Calculated properties

[Boltzmann equation in r²SCAN] Cs3AuGe4 (Pmmn, #59): share of the lattice thermal conductivity that is tunnelling between modes in r2SCAN at 300 K = 18.57 %, ratio of the best direction's lattice thermal conductivity to the worst's at 300 K by the Boltzmann equation in r2SCAN = 2.06, lattice thermal conductivity in its worst direction at 300 K by the Boltzmann equation in r2SCAN = 0.28 W/(m K), mean width of the phonons, as a share of their frequency, in r2SCAN at 300 K = 6.0 %, mean lattice thermal conductivity at 300 K by the Boltzmann equation in r2SCAN = 0.41 W/(m K)
[Boltzmann equation in r²SCAN] clinoenstatite (MgSiO3) (P21/c, #14): share of the lattice thermal conductivity that is tunnelling between modes in r2SCAN at 300 K = 8.20 %, ratio of the best direction's lattice thermal conductivity to the worst's at 300 K by the Boltzmann equation in r2SCAN = 1.74, lattice thermal conductivity in its worst direction at 300 K by the Boltzmann equation in r2SCAN = 6.82 W/(m K), mean width of the phonons, as a share of their frequency, in r2SCAN at 300 K = 1.1 %, mean lattice thermal conductivity at 300 K by the Boltzmann equation in r2SCAN = 8.88 W/(m K); vs measured: MgSiO3 (enstatite, Pbca): thermal conductivity = 4.34 W/(m K) (293 K)
[Boltzmann equation in r²SCAN] Mn3CrSe6 (R-3, #148): share of the lattice thermal conductivity that is tunnelling between modes in r2SCAN at 300 K = 9.71 %, mean width of the phonons, as a share of their frequency, in r2SCAN at 300 K = 2.7 %
[Boltzmann equation in r²SCAN] wolframite-type ScNbO4 (P2/c, #13): share of the lattice thermal conductivity that is tunnelling between modes in r2SCAN at 300 K = 6.06 %, ratio of the best direction's lattice thermal conductivity to the worst's at 300 K by the Boltzmann equation in r2SCAN = 1.83, lattice thermal conductivity in its worst direction at 300 K by the Boltzmann equation in r2SCAN = 5.69 W/(m K), mean width of the phonons, as a share of their frequency, in r2SCAN at 300 K = 1.9 %, mean lattice thermal conductivity at 300 K by the Boltzmann equation in r2SCAN = 8.31 W/(m K)